BaCdGeS4 (Fdd2): calculated and measured properties

### Band gap
| source | value | notes |
|---|---|---|
| TASK | 3.77 eV | calculated |
| DFT-HSE06 | 3.79 eV | calculated |
| r²SCAN+rVV10 | 3.04 eV | calculated |
| expt. | 2.58 eV | orthorhombic |

### Density
| source | value | notes |
|---|---|---|
| r²SCAN+rVV10 | 4.06 g/cm³ | calculated |
| expt. | 4.08 g/cm³ | orthorhombic, calculated from X-ray cell |
| expt. | 3.96 g/cm³ | orthorhombic, directly measured, not X-ray |
| expt. | 4.056 g/cm³ | orthorhombic, X-ray density |